Calculated properties

RPBE at r²SCAN's lattice predicts that Be on Ga's site in β-Ga2O3 (space group C2/m) (charge -1, at a 4-fold site of Ga, Cs symmetry) has a mean distance from Be to 3 O neighbours (for the defect's Be) of 1.657 Å.